First-principles data

| compound | space group | case | method | theoretical widest gap near the Fermi level [eV] | theoretical gap between filled and empty levels [eV] |
|---|---|---|---|---|---|
| Ba4Ta2O9 | P63/m | Mg substituting for Ba (site 2 of 3), 1 in 8 | HSE06 | 5.418 | 5.418 |
| Mo4S4Se6W | - | 2D slab | HSE06 | 1.972 | 1.972 |